[r²SCAN] Ga4Cu (Cmmm): bare Drude plasma energy = 8.26 eV, lowest unscreened intraband plasma energy over electric-field directions = 7.90 eV, lowest-energy plasmon = 14.28 eV, LSPR quality factor −ε′/ε″ (λ = 633 nm) = 0.79, solar absorptance of an opaque sample = 19 %, visible light transmission (VLT) through a 10 nm film = 11 %